Calculated properties

Crystal	Space group	Method	V/N [Å³/atom]
Tl5Po2Cl	I4/mcm	r2SCAN+rVV10	33.0